Relaxed structures from a DFT study of Sc at the coincidence interface of Mo(110) with TiN(001)

They can include metastable forms and reference structures, such as a clean host or a free molecule. Learned potentials proposed many of the starting structures, and made any amorphous part.

A periodic cell (Mo69N40ScTi40), relaxed in r2SCAN with the first 32 atoms held:
150
Lattice="8.1857 0 0 1.819 10.29 0 0 0 22.2019" pbc="T T T"
N 4.09 0.006 18.455
N 6.087 2.063 18.514
N 3.911 8.24 18.514
N 8.182 0.006 18.633
Ti 6.169 0.065 18.627
Ti 4.034 2.012 18.583
Ti 6.021 4.099 18.626
Ti 3.978 6.204 18.626
Ti 5.964 8.291 18.583
Ti 3.829 10.238 18.627
N 2.019 2.012 18.674
Ti 8.172 2.114 18.725
N 4.009 4.093 18.707
N 8.087 4.115 18.713
Ti 1.993 4.153 18.685
N 1.911 6.188 18.713
N 5.989 6.21 18.707
Ti 8.005 6.15 18.685
Ti 1.826 8.189 18.725
N 7.979 8.291 18.674
Mo 4.085 3.926 20.912
Mo 5.914 6.377 20.912
Mo 2.296 1.406 21.02
Mo 7.702 8.897 21.02
Mo 7.676 1.219 21.227
Mo 5.025 1.287 21.184
Mo 6.89 3.856 21.203
Mo 3.109 6.447 21.203
Mo 4.973 9.016 21.184
Mo 2.322 9.084 21.227
Mo 1.296 3.853 21.275
Mo 8.702 6.45 21.275
Mo 4.089 -0.001 1.065
Mo 3.179 2.599 1.111
Mo 5.881 2.573 1.097
Mo 2.304 5.138 1.15
Mo 5.004 5.144 1.097
Mo 4.116 7.715 1.099
Mo 6.821 7.692 1.114
Mo 1.37 0.042 1.157
Mo 0.458 2.548 1.173
Mo 7.698 5.152 1.155
Mo 9.54 7.743 1.174
Mo 8.63 10.249 1.16
Mo 2.285 1.274 3.349
Mo 4.999 1.282 3.352
Mo 7.718 1.279 3.373
Mo 1.368 3.845 3.363
Mo 4.102 3.851 3.354
Mo 6.817 3.855 3.363
Mo 3.193 6.422 3.351
Mo 5.899 6.429 3.351
Mo 8.639 6.426 3.363
Mo 2.278 8.994 3.371
Mo 5.003 8.996 3.357
Mo 7.707 9.003 3.35
Mo 9.55 7.727 5.545
Mo 5.901 2.546 5.573
Mo 0.463 2.551 5.575
Mo 3.198 2.558 5.589
Mo 2.281 5.134 5.575
Mo 5.002 5.122 5.58
Mo 7.714 5.112 5.55
Mo 4.098 7.713 5.563
Mo 6.816 7.699 5.606
Mo 3.186 10.282 5.593
Mo 5.902 10.284 5.561
Mo 8.629 10.274 5.595
Mo 7.734 1.244 7.808
Mo 2.289 1.264 7.795
Mo 5.031 1.303 7.839
Mo 1.375 3.75 7.796
Mo 6.885 3.84 7.789
Mo 4.099 3.856 7.822
Mo 3.174 6.391 7.768
Mo 5.836 6.385 7.824
Sc 8.666 6.408 7.846
Mo 4.968 8.948 7.841
Mo 2.265 9.001 7.814
Mo 7.681 9.032 7.793
Mo 6.417 0.119 9.984
Mo 3.734 2.038 10.026
Mo 8.335 2.443 9.996
Mo 1.672 7.938 10.049
Mo 6.265 8.283 10.036
Mo 3.605 10.153 9.975
Mo 5.716 4.044 10.082
Mo 2.196 4.521 10.063
Mo 4.255 6.294 10.095
Mo 7.657 5.872 10.196
Ti 4.086 0.024 12.068
Ti 8.182 0.019 12.112
Ti 1.989 2.096 12.123
Ti 6.086 2.071 12.127
Ti 3.911 8.259 12.146
N 2.027 0.015 12.174
N 6.149 0.022 12.176
N 4.022 2.063 12.201
N 8.143 2.086 12.191
Ti 3.984 4.142 12.196
Ti 8.089 4.127 12.186
Ti 1.894 6.196 12.194
Ti 6.003 6.177 12.204
N 1.853 8.242 12.222
Ti 7.998 8.232 12.157
N 5.967 8.27 12.213
N 6.022 4.104 12.273
N 1.95 4.152 12.26
N 3.957 6.216 12.259
N 8.043 6.181 12.299
N 4.088 0.016 14.25
Ti 2.036 0.013 14.279
Ti 6.139 0.023 14.281
N 8.18 0.017 14.29
N 1.992 2.073 14.314
Ti 4.035 2.06 14.297
N 6.088 2.068 14.284
Ti 8.139 2.075 14.296
Ti 3.955 6.199 14.346
Ti 1.857 8.247 14.312
N 8.001 8.248 14.326
N 3.906 8.252 14.293
Ti 5.957 8.261 14.309
Ti 1.954 4.135 14.362
N 3.992 4.129 14.355
Ti 6.032 4.113 14.355
N 8.087 4.128 14.355
N 1.905 6.19 14.357
N 5.997 6.188 14.365
Ti 8.035 6.182 14.355
N 2.039 0.012 16.447
Ti 4.087 0.012 16.441
N 6.139 0.01 16.447
Ti 8.182 0.011 16.488
Ti 1.985 2.061 16.509
N 4.041 2.066 16.452
Ti 6.1 2.058 16.458
N 8.139 2.064 16.484
N 1.947 4.123 16.53
Ti 3.99 4.119 16.533
N 6.047 4.126 16.501
Ti 8.098 4.115 16.516
Ti 1.898 6.195 16.517
N 3.949 6.184 16.497
Ti 6.005 6.19 16.542
N 8.048 6.187 16.529
N 1.857 8.248 16.492
N 5.954 8.246 16.454
Ti 3.895 8.253 16.458
Ti 8.011 8.253 16.511

A slab (Mo69N40ScTi40), relaxed in r2SCAN with the first 32 atoms held:
150
Lattice="8.1857 0 0 1.819 10.29 0 0 0 33.25" pbc="T T F"
N 4.089 0.005 12.863
N 6.086 2.062 12.922
N 3.911 8.238 12.922
N 8.182 0.005 13.041
Ti 6.168 0.064 13.035
Ti 4.034 2.011 12.991
Ti 6.02 4.098 13.034
Ti 3.977 6.202 13.034
Ti 5.963 8.289 12.991
Ti 3.829 10.236 13.035
N 2.019 2.01 13.082
Ti 8.172 2.113 13.133
N 4.009 4.092 13.115
N 8.086 4.113 13.121
Ti 1.993 4.152 13.093
Ti 8.005 6.148 13.093
N 1.911 6.187 13.121
N 5.988 6.208 13.115
Ti 1.825 8.187 13.133
N 7.979 8.29 13.082
Mo 4.084 3.924 15.32
Mo 5.913 6.376 15.32
Mo 2.296 1.404 15.428
Mo 7.701 8.896 15.428
Mo 7.676 1.217 15.636
Mo 5.024 1.285 15.592
Mo 6.889 3.854 15.612
Mo 3.108 6.446 15.612
Mo 4.973 9.015 15.592
Mo 2.321 9.083 15.636
Mo 1.295 3.851 15.683
Mo 8.702 6.449 15.683
N 2.042 0.005 6.498
N 6.136 0.005 6.498
N 4.044 2.067 6.506
N 8.138 2.067 6.509
N 1.952 4.123 6.532
N 6.045 4.124 6.524
N 3.952 6.176 6.523
N 8.045 6.177 6.532
N 1.859 8.233 6.509
N 5.954 8.233 6.505
Ti 4.089 0.005 6.669
Ti 8.182 0.005 6.69
Ti 1.997 2.068 6.703
Ti 6.091 2.07 6.686
Ti 3.998 4.125 6.713
Ti 8.091 4.125 6.714
Ti 1.906 6.175 6.714
Ti 5.999 6.175 6.712
Ti 3.906 8.231 6.685
Ti 8 8.232 6.703
Ti 2.038 0.004 8.713
N 4.089 0.005 8.677
Ti 6.14 0.005 8.713
N 8.182 0.005 8.716
N 1.997 2.065 8.735
Ti 4.042 2.066 8.723
N 6.092 2.065 8.701
Ti 8.14 2.064 8.722
Ti 1.952 4.121 8.746
Ti 6.044 4.125 8.739
N 8.092 4.122 8.747
N 1.906 6.178 8.747
Ti 3.953 6.175 8.739
Ti 8.045 6.179 8.746
Ti 1.857 8.236 8.722
N 3.905 8.235 8.701
Ti 5.956 8.234 8.722
N 8.001 8.235 8.735
N 3.998 4.122 8.752
N 6 6.178 8.751
Ti 4.089 0.005 10.83
Ti 6.102 2.06 10.843
Ti 3.895 8.24 10.843
N 2.038 0.005 10.871
N 6.14 0.005 10.872
Ti 8.182 0.005 10.862
Ti 1.989 2.057 10.879
N 4.042 2.064 10.872
N 8.141 2.062 10.904
N 1.95 4.12 10.932
Ti 3.994 4.117 10.909
N 6.047 4.125 10.903
Ti 8.098 4.114 10.885
Ti 1.9 6.187 10.885
N 3.951 6.176 10.903
Ti 6.003 6.183 10.908
N 8.047 6.18 10.931
N 1.856 8.238 10.904
N 5.956 8.236 10.872
Ti 8.008 8.243 10.879
Mo 4.089 0.004 17.673
Mo 3.177 2.604 17.734
Mo 5.88 2.581 17.707
Mo 4.999 5.151 17.711
Mo 4.116 7.718 17.716
Mo 6.82 7.697 17.726
Mo 1.368 0.047 17.771
Mo 0.457 2.552 17.789
Mo 2.299 5.141 17.768
Mo 7.695 5.157 17.77
Mo 9.538 7.748 17.789
Mo 8.63 10.254 17.776
Mo 2.291 1.286 19.97
Mo 4.999 1.292 19.981
Mo 7.712 1.298 19.978
Mo 1.355 3.871 19.986
Mo 4.101 3.854 19.966
Mo 6.811 3.868 19.981
Mo 3.19 6.43 19.969
Mo 5.902 6.436 19.977
Mo 8.638 6.44 19.976
Mo 2.284 9.006 19.983
Mo 5.001 9.009 19.966
Mo 7.704 9.015 19.974
Mo 1.365 0.01 22.198
Mo 4.096 0.02 22.226
Mo 3.179 2.587 22.199
Mo 5.896 2.566 22.231
Mo 8.635 2.567 22.203
Mo 7.709 5.141 22.213
Mo 2.274 5.15 22.197
Mo 4.997 5.153 22.22
Mo 4.105 7.737 22.196
Mo 6.825 7.728 22.202
Mo 9.543 7.715 22.186
Mo 8.641 10.285 22.205
Mo 2.288 1.285 24.431
Mo 5.003 1.291 24.423
Mo 7.725 1.312 24.429
Mo 4.113 3.844 24.449
Mo 1.356 3.866 24.392
Mo 3.162 6.433 24.416
Mo 5.889 6.444 24.447
Mo 2.29 9.008 24.374
Mo 7.733 9.037 24.417
Mo 6.818 3.847 24.46
Mo 8.595 6.45 24.46
Mo 5.022 9.006 24.452
Mo 7.783 5.116 26.505
Mo 5.041 5.227 26.512
Mo 3.924 7.678 26.491
Mo 1.314 0.015 26.555
Mo 0.539 2.563 26.557
Mo 2.971 2.72 26.584
Mo 2.3 5.075 26.573
Mo 1.376 7.754 26.563
Mo 8.904 10.163 26.566
Sc 6.714 7.868 26.88

A slab (Mo69N40ScTi40), relaxed in r2SCAN with the first 32 atoms held:
150
Lattice="8.1857 0 0 1.819 10.29 0 0 0 33.25" pbc="T T F"
N 4.089 0.005 12.863
N 6.086 2.062 12.922
N 3.911 8.238 12.922
N 8.182 0.005 13.041
Ti 6.168 0.064 13.035
Ti 4.034 2.011 12.991
Ti 6.02 4.098 13.034
Ti 3.977 6.202 13.034
Ti 5.963 8.289 12.991
Ti 3.829 10.236 13.035
N 2.019 2.01 13.082
Ti 8.172 2.113 13.133
N 4.009 4.092 13.115
N 8.086 4.113 13.121
Ti 1.993 4.152 13.093
Ti 8.005 6.148 13.093
N 1.911 6.187 13.121
N 5.988 6.208 13.115
Ti 1.825 8.187 13.133
N 7.979 8.29 13.082
Mo 4.084 3.924 15.32
Mo 5.913 6.376 15.32
Mo 2.296 1.404 15.428
Mo 7.701 8.896 15.428
Mo 7.676 1.217 15.636
Mo 5.024 1.285 15.592
Mo 6.889 3.854 15.612
Mo 3.108 6.446 15.612
Mo 4.973 9.015 15.592
Mo 2.321 9.083 15.636
Mo 1.295 3.851 15.683
Mo 8.702 6.449 15.683
N 2.042 0.005 6.498
N 6.136 0.005 6.498
N 4.043 2.067 6.505
N 8.138 2.067 6.509
N 1.952 4.123 6.532
N 6.045 4.124 6.524
N 3.952 6.176 6.524
N 8.045 6.177 6.532
N 1.859 8.233 6.509
N 5.954 8.233 6.505
Ti 4.089 0.005 6.669
Ti 8.182 0.005 6.69
Ti 1.997 2.068 6.703
Ti 6.091 2.07 6.686
Ti 3.998 4.125 6.713
Ti 8.091 4.125 6.714
Ti 1.906 6.175 6.714
Ti 5.999 6.176 6.713
Ti 3.906 8.23 6.686
Ti 8 8.232 6.703
Ti 2.038 0.005 8.713
N 4.089 0.005 8.677
Ti 6.14 0.005 8.713
N 8.182 0.005 8.716
N 1.997 2.065 8.735
Ti 4.042 2.066 8.722
N 6.092 2.065 8.701
Ti 8.14 2.064 8.722
Ti 1.952 4.121 8.746
Ti 6.044 4.125 8.739
N 8.092 4.122 8.747
N 1.906 6.178 8.747
Ti 3.953 6.175 8.739
Ti 8.045 6.179 8.746
Ti 1.857 8.236 8.722
N 3.905 8.235 8.701
Ti 5.955 8.235 8.723
N 8.001 8.235 8.735
N 3.998 4.122 8.752
N 6 6.178 8.752
Ti 4.089 0.005 10.83
Ti 6.102 2.06 10.843
Ti 3.895 8.241 10.843
N 2.038 0.005 10.872
N 6.14 0.005 10.872
Ti 8.182 0.005 10.861
Ti 1.989 2.057 10.879
N 4.042 2.064 10.872
N 8.141 2.062 10.905
N 1.95 4.12 10.932
Ti 3.994 4.117 10.908
N 6.047 4.125 10.903
Ti 8.098 4.114 10.885
Ti 1.899 6.187 10.885
N 3.951 6.176 10.903
Ti 6.003 6.183 10.909
N 8.047 6.18 10.932
N 1.856 8.238 10.904
N 5.956 8.236 10.872
Ti 8.008 8.243 10.879
Mo 4.088 0.002 17.677
Mo 3.178 2.6 17.723
Mo 5.879 2.579 17.714
Mo 4.999 5.149 17.713
Mo 4.114 7.718 17.709
Mo 6.819 7.696 17.73
Mo 1.367 0.044 17.78
Mo 0.458 2.549 17.788
Mo 2.297 5.142 17.771
Mo 7.694 5.157 17.765
Mo 9.538 7.748 17.788
Mo 8.63 10.252 17.776
Mo 2.285 1.283 19.97
Mo 4.999 1.289 19.969
Mo 7.71 1.29 19.989
Mo 1.359 3.86 19.967
Mo 4.092 3.857 19.969
Mo 6.816 3.862 19.97
Mo 3.183 6.437 19.973
Mo 5.891 6.44 19.968
Mo 8.639 6.436 19.988
Mo 2.285 9.003 19.985
Mo 5.003 9.003 19.985
Mo 7.706 9.01 19.98
Mo 1.347 0 22.211
Mo 3.174 2.573 22.191
Mo 5.886 2.561 22.199
Mo 8.635 2.567 22.204
Mo 7.723 5.142 22.188
Mo 2.284 5.157 22.2
Mo 5.006 5.159 22.194
Mo 1.365 7.722 22.21
Mo 4.097 7.735 22.241
Mo 6.831 7.722 22.211
Mo 5.895 10.287 22.222
Mo 8.633 10.281 22.209
Mo 2.299 1.267 24.434
Mo 7.706 1.3 24.429
Mo 1.361 3.853 24.427
Mo 4.077 3.859 24.415
Mo 6.812 3.876 24.419
Mo 3.193 6.431 24.444
Mo 5.895 6.436 24.442
Mo 8.666 6.428 24.406
Mo 4.993 8.995 24.445
Mo 7.693 9.002 24.417
Mo 5.018 1.261 24.455
Mo 2.257 9.033 24.494
Mo 1.389 0.1 26.443
Mo 0.471 2.48 26.529
Mo 3.23 2.617 26.519
Mo 5.874 2.766 26.535
Mo 2.257 5.068 26.506
Mo 5.005 5.138 26.526
Mo 9.48 7.652 26.531
Mo 7.708 5.149 26.574
Mo 7.051 7.529 26.579
Sc 6.641 0.055 26.887

A slab (Mo69N40ScTi40), relaxed in r2SCAN with the first 32 atoms held:
150
Lattice="8.1857 0 0 1.819 10.29 0 0 0 33.25" pbc="T T F"
N 4.089 0.005 12.863
N 6.086 2.062 12.922
N 3.911 8.238 12.922
N 8.182 0.005 13.041
Ti 6.168 0.064 13.035
Ti 4.034 2.011 12.991
Ti 6.02 4.098 13.034
Ti 3.977 6.202 13.034
Ti 5.963 8.289 12.991
Ti 3.829 10.236 13.035
N 2.019 2.01 13.082
Ti 8.172 2.113 13.133
N 4.009 4.092 13.115
N 8.086 4.113 13.121
Ti 1.993 4.152 13.093
Ti 8.005 6.148 13.093
N 1.911 6.187 13.121
N 5.988 6.208 13.115
Ti 1.825 8.187 13.133
N 7.979 8.29 13.082
Mo 4.084 3.924 15.32
Mo 5.913 6.376 15.32
Mo 2.296 1.404 15.428
Mo 7.701 8.896 15.428
Mo 7.676 1.217 15.636
Mo 5.024 1.285 15.592
Mo 6.889 3.854 15.612
Mo 3.108 6.446 15.612
Mo 4.973 9.015 15.592
Mo 2.321 9.083 15.636
Mo 1.295 3.851 15.683
Mo 8.702 6.449 15.683
N 2.042 0.005 6.499
N 6.136 0.005 6.498
N 4.043 2.067 6.505
N 8.138 2.067 6.509
N 1.952 4.123 6.532
N 6.045 4.124 6.524
N 3.952 6.176 6.524
N 8.045 6.177 6.532
N 1.859 8.233 6.509
N 5.954 8.233 6.505
Ti 4.089 0.005 6.669
Ti 8.182 0.005 6.69
Ti 1.997 2.068 6.703
Ti 6.091 2.069 6.686
Ti 3.998 4.125 6.713
Ti 8.091 4.125 6.714
Ti 1.906 6.175 6.714
Ti 5.999 6.176 6.712
Ti 3.906 8.23 6.686
Ti 8 8.232 6.703
Ti 2.038 0.005 8.713
N 4.089 0.005 8.677
Ti 6.14 0.005 8.713
N 8.182 0.005 8.716
N 1.997 2.065 8.735
Ti 4.042 2.066 8.722
N 6.092 2.065 8.701
Ti 8.14 2.064 8.722
Ti 1.952 4.121 8.746
Ti 6.044 4.125 8.739
N 8.092 4.122 8.747
N 1.906 6.178 8.747
Ti 3.953 6.175 8.739
Ti 8.045 6.179 8.746
Ti 1.857 8.236 8.722
N 3.905 8.235 8.701
Ti 5.955 8.234 8.722
N 8.001 8.235 8.735
N 3.998 4.122 8.752
N 6 6.178 8.752
Ti 4.089 0.005 10.831
Ti 6.102 2.06 10.843
Ti 3.895 8.24 10.843
N 2.038 0.005 10.872
N 6.14 0.005 10.872
Ti 8.182 0.005 10.861
Ti 1.989 2.057 10.879
N 4.042 2.064 10.872
N 8.141 2.062 10.904
N 1.951 4.12 10.932
Ti 3.994 4.117 10.909
N 6.047 4.124 10.903
Ti 8.098 4.113 10.885
Ti 1.899 6.186 10.885
N 3.951 6.176 10.903
Ti 6.003 6.183 10.91
N 8.047 6.18 10.932
N 1.856 8.238 10.905
N 5.956 8.236 10.872
Ti 8.008 8.243 10.88
Mo 4.09 0.002 17.671
Mo 3.173 2.599 17.727
Mo 5.881 2.58 17.714
Mo 4.995 5.148 17.709
Mo 4.117 7.718 17.714
Mo 6.818 7.694 17.733
Mo 1.367 0.042 17.777
Mo 0.459 2.549 17.783
Mo 2.3 5.142 17.77
Mo 7.695 5.157 17.769
Mo 9.537 7.747 17.787
Mo 8.631 10.25 17.775
Mo 2.292 1.282 19.966
Mo 4.994 1.286 19.966
Mo 7.71 1.287 19.985
Mo 1.353 3.858 19.979
Mo 4.099 3.862 19.969
Mo 6.811 3.861 19.957
Mo 3.177 6.434 19.975
Mo 5.898 6.439 19.972
Mo 8.64 6.433 19.992
Mo 2.285 9.001 19.992
Mo 4.997 9.004 19.985
Mo 7.706 9.009 19.972
Mo 3.169 2.56 22.194
Mo 5.891 2.563 22.197
Mo 8.635 2.578 22.188
Mo 5.001 5.147 22.191
Mo 2.29 5.159 22.202
Mo 7.724 5.153 22.203
Mo 4.101 7.724 22.225
Mo 6.826 7.717 22.21
Mo 9.543 7.728 22.212
Mo 3.16 10.286 22.211
Mo 5.9 10.275 22.238
Mo 8.624 10.287 22.205
Mo 2.28 1.282 24.439
Mo 4.98 1.284 24.442
Mo 7.692 1.292 24.403
Mo 1.36 3.841 24.419
Mo 4.097 3.859 24.415
Mo 6.811 3.864 24.427
Mo 8.654 6.419 24.431
Mo 5.877 6.452 24.436
Mo 2.299 9.008 24.417
Mo 4.999 9.012 24.445
Mo 3.156 6.453 24.456
Mo 7.736 8.976 24.494
Mo 6.781 7.615 26.445
Mo 6.876 0.065 26.528
Mo 3.168 2.577 26.523
Mo 5.916 2.65 26.506
Mo 2.3 4.952 26.537
Mo 4.942 5.099 26.522
Mo 7.704 5.237 26.528
Mo 1.12 0.186 26.574
Mo 0.464 2.567 26.573
Sc 1.531 7.661 26.889

A slab (Mo70N40ScTi40), relaxed in r2SCAN with the first 32 atoms held:
151
Lattice="8.1857 0 0 1.819 10.29 0 0 0 33.25" pbc="T T F"
N 4.089 0.005 12.863
N 6.086 2.062 12.922
N 3.911 8.238 12.922
N 8.182 0.005 13.041
Ti 6.168 0.064 13.035
Ti 4.034 2.011 12.991
Ti 6.02 4.098 13.034
Ti 3.977 6.202 13.034
Ti 5.963 8.289 12.991
Ti 3.829 10.236 13.035
N 2.019 2.01 13.082
Ti 8.172 2.113 13.133
N 4.009 4.092 13.115
N 8.086 4.113 13.121
Ti 1.993 4.152 13.093
Ti 8.005 6.148 13.093
N 1.911 6.187 13.121
N 5.988 6.208 13.115
Ti 1.825 8.187 13.133
N 7.979 8.29 13.082
Mo 4.084 3.924 15.32
Mo 5.913 6.376 15.32
Mo 2.296 1.404 15.428
Mo 7.701 8.896 15.428
Mo 7.676 1.217 15.636
Mo 5.024 1.285 15.592
Mo 6.889 3.854 15.612
Mo 3.108 6.446 15.612
Mo 4.973 9.015 15.592
Mo 2.321 9.083 15.636
Mo 1.295 3.851 15.683
Mo 8.702 6.449 15.683
Sc 3.034 1.054 4.628
N 2.084 0.035 6.335
N 4.006 2.036 6.347
N 8.102 2.084 6.537
N 6.028 4.118 6.518
N 3.954 6.175 6.522
N 8.047 6.176 6.542
N 1.881 8.238 6.504
N 5.982 8.198 6.539
N 7.996 10.275 6.524
N 1.928 4.156 6.567
Ti 8.182 0.005 6.67
Ti 6.096 2.068 6.667
Ti 1.902 2.158 6.696
Ti 3.993 4.138 6.688
Ti 8.059 4.147 6.727
Ti 1.905 6.18 6.726
Ti 6.004 6.169 6.722
Ti 3.913 8.214 6.663
Ti 8.038 8.209 6.716
Ti 6.009 10.201 6.666
Ti 2.067 0.022 8.636
Ti 4.02 2.046 8.647
N 0.008 0.007 8.702
N 4.097 0 8.707
Ti 6.141 0.006 8.726
N 6.083 2.062 8.686
Ti 8.141 2.062 8.738
N 3.992 4.116 8.735
Ti 6.029 4.115 8.74
Ti 3.954 6.175 8.74
Ti 1.875 8.245 8.724
N 3.914 8.241 8.686
Ti 5.957 8.235 8.738
N 8.011 8.233 8.746
N 1.992 2.068 8.761
Ti 1.954 4.12 8.764
N 8.083 4.123 8.757
N 1.907 6.182 8.755
N 6.001 6.173 8.758
Ti 8.046 6.178 8.767
Ti 4.088 0.01 10.831
Ti 6.101 2.059 10.843
Ti 3.894 8.242 10.841
Ti 0 0.006 10.864
N 2.038 0.005 10.853
N 6.144 0.006 10.875
Ti 1.991 2.053 10.89
N 4.041 2.066 10.854
N 8.14 2.062 10.91
N 1.95 4.119 10.937
Ti 3.996 4.114 10.911
N 6.044 4.123 10.905
Ti 8.095 4.112 10.884
Ti 1.903 6.187 10.888
N 3.952 6.175 10.902
Ti 6.001 6.182 10.911
N 8.048 6.18 10.939
N 1.86 8.239 10.907
N 5.958 8.236 10.877
Ti 8.014 8.245 10.88
Mo 4.089 0.005 17.676
Mo 3.177 2.6 17.727
Mo 5.879 2.579 17.712
Mo 4.999 5.15 17.71
Mo 4.118 7.721 17.711
Mo 6.821 7.7 17.727
Mo 1.366 0.045 17.779
Mo 0.46 2.551 17.789
Mo 2.304 5.144 17.767
Mo 7.694 5.157 17.767
Mo 9.538 7.749 17.789
Mo 8.63 10.256 17.778
Mo 2.294 1.281 19.977
Mo 4.994 1.294 19.978
Mo 7.707 1.29 19.986
Mo 1.357 3.857 19.975
Mo 4.102 3.86 19.971
Mo 6.817 3.865 19.972
Mo 3.18 6.435 19.973
Mo 5.896 6.441 19.971
Mo 8.64 6.444 19.975
Mo 2.29 9.011 19.986
Mo 5.003 9.006 19.978
Mo 7.703 9.02 19.977
Mo 1.355 0.01 22.209
Mo 4.089 0.005 22.25
Mo 6.823 0 22.209
Mo 0.462 2.577 22.198
Mo 3.175 2.585 22.209
Mo 5.883 2.557 22.21
Mo 7.719 5.139 22.183
Mo 2.278 5.162 22.183
Mo 4.999 5.15 22.194
Mo 4.114 7.744 22.21
Mo 6.822 7.716 22.209
Mo 9.536 7.723 22.198
Mo 2.282 1.272 24.447
Mo 7.692 1.314 24.428
Mo 1.339 3.867 24.418
Mo 4.105 3.856 24.436
Mo 6.825 3.876 24.382
Mo 3.172 6.425 24.382
Mo 5.891 6.444 24.436
Mo 8.658 6.434 24.417
Mo 2.305 8.987 24.428
Mo 7.715 9.029 24.447
Mo 4.991 1.313 24.472
Mo 5.006 8.987 24.472
Mo 3.041 2.579 26.509
Mo 8.609 2.615 26.515
Mo 1.387 7.686 26.514
Mo 6.953 7.724 26.508
Mo 1.164 0.109 26.577
Mo 2.331 5.091 26.559
Mo 7.664 5.211 26.558
Mo 8.831 10.192 26.577
Mo 5.407 4.017 26.749
Mo 4.588 6.285 26.749

A slab (Mo70N40ScTi40), relaxed in r2SCAN with the first 32 atoms held:
151
Lattice="8.1857 0 0 1.819 10.29 0 0 0 33.25" pbc="T T F"
N 4.089 0.005 12.863
N 6.086 2.062 12.922
N 3.911 8.238 12.922
N 8.182 0.005 13.041
Ti 6.168 0.064 13.035
Ti 4.034 2.011 12.991
Ti 6.02 4.098 13.034
Ti 3.977 6.202 13.034
Ti 5.963 8.289 12.991
Ti 3.829 10.236 13.035
N 2.019 2.01 13.082
Ti 8.172 2.113 13.133
N 4.009 4.092 13.115
N 8.086 4.113 13.121
Ti 1.993 4.152 13.093
Ti 8.005 6.148 13.093
N 1.911 6.187 13.121
N 5.988 6.208 13.115
Ti 1.825 8.187 13.133
N 7.979 8.29 13.082
Mo 4.084 3.924 15.32
Mo 5.913 6.376 15.32
Mo 2.296 1.404 15.428
Mo 7.701 8.896 15.428
Mo 7.676 1.217 15.636
Mo 5.024 1.285 15.592
Mo 6.889 3.854 15.612
Mo 3.108 6.446 15.612
Mo 4.973 9.015 15.592
Mo 2.321 9.083 15.636
Mo 1.295 3.851 15.683
Mo 8.702 6.449 15.683
Sc 7.834 10.116 4.444
N 7.948 10.289 6.445
N 2.034 0.008 6.499
N 4.027 2.086 6.537
N 8.139 2.075 6.528
N 1.951 4.123 6.543
N 6.042 4.129 6.525
N 3.954 6.175 6.534
N 8.049 6.163 6.536
N 1.876 8.215 6.542
N 5.948 8.223 6.515
Ti 0.042 0.001 6.645
Ti 4.023 0.023 6.622
Ti 6.084 2.121 6.646
Ti 8.021 8.163 6.644
Ti 1.988 2.082 6.711
Ti 3.989 4.126 6.722
Ti 8.097 4.124 6.722
Ti 1.918 6.167 6.723
Ti 5.991 6.173 6.714
Ti 3.909 8.218 6.692
Ti 7.948 10.288 8.596
Ti 2.041 0.004 8.716
N 4.088 0.004 8.674
N 8.178 0.003 8.7
N 1.993 2.066 8.741
Ti 4.048 2.06 8.728
N 6.089 2.062 8.687
Ti 8.127 2.056 8.72
Ti 6.046 4.123 8.743
Ti 1.847 8.24 8.73
N 3.907 8.234 8.705
Ti 5.97 8.245 8.714
N 8.001 8.236 8.726
Ti 1.949 4.121 8.763
N 3.996 4.122 8.758
N 8.091 4.12 8.754
N 1.907 6.178 8.753
Ti 3.957 6.176 8.754
N 5.999 6.181 8.754
Ti 8.041 6.182 8.75
Ti 4.093 0.005 10.835
Ti 6.103 2.054 10.849
Ti 3.895 8.245 10.842
N 2.037 0.005 10.868
N 6.141 0.004 10.853
Ti 8.178 0.006 10.874
Ti 1.987 2.051 10.877
N 4.041 2.063 10.875
N 8.14 2.061 10.908
N 1.95 4.119 10.937
Ti 3.994 4.115 10.909
N 6.046 4.121 10.902
Ti 8.097 4.111 10.885
Ti 1.9 6.19 10.884
N 3.95 6.176 10.908
Ti 6.003 6.184 10.906
N 8.046 6.183 10.931
N 1.857 8.239 10.909
N 5.957 8.236 10.872
Ti 8.008 8.249 10.898
Mo 4.089 0.005 17.677
Mo 3.177 2.6 17.727
Mo 5.879 2.58 17.712
Mo 4.998 5.151 17.71
Mo 4.118 7.721 17.711
Mo 6.82 7.7 17.727
Mo 1.367 0.045 17.778
Mo 0.459 2.551 17.789
Mo 2.303 5.143 17.767
Mo 7.693 5.157 17.767
Mo 9.537 7.749 17.789
Mo 8.63 10.255 17.778
Mo 2.294 1.281 19.977
Mo 4.994 1.294 19.978
Mo 7.707 1.29 19.986
Mo 1.356 3.857 19.975
Mo 4.101 3.86 19.971
Mo 6.816 3.865 19.973
Mo 3.18 6.435 19.973
Mo 5.895 6.441 19.971
Mo 8.64 6.444 19.975
Mo 2.29 9.011 19.986
Mo 5.003 9.006 19.978
Mo 7.702 9.019 19.977
Mo 1.355 0.011 22.209
Mo 4.089 0.005 22.25
Mo 6.823 0 22.209
Mo 0.461 2.577 22.198
Mo 3.174 2.585 22.209
Mo 5.883 2.556 22.21
Mo 7.719 5.139 22.184
Mo 2.278 5.162 22.183
Mo 4.998 5.15 22.195
Mo 4.113 7.744 22.211
Mo 6.822 7.716 22.21
Mo 9.535 7.723 22.198
Mo 2.282 1.272 24.448
Mo 7.692 1.314 24.428
Mo 1.339 3.866 24.418
Mo 4.105 3.856 24.436
Mo 6.824 3.876 24.383
Mo 3.172 6.425 24.383
Mo 5.891 6.444 24.437
Mo 8.658 6.434 24.418
Mo 2.304 8.987 24.428
Mo 7.714 9.028 24.448
Mo 4.991 1.313 24.472
Mo 5.005 8.987 24.472
Mo 3.043 2.577 26.509
Mo 8.609 2.615 26.515
Mo 1.387 7.686 26.515
Mo 6.954 7.723 26.51
Mo 1.165 0.109 26.578
Mo 2.332 5.09 26.559
Mo 7.664 5.211 26.559
Mo 8.831 10.193 26.577
Mo 5.408 4.016 26.749
Mo 4.588 6.285 26.749
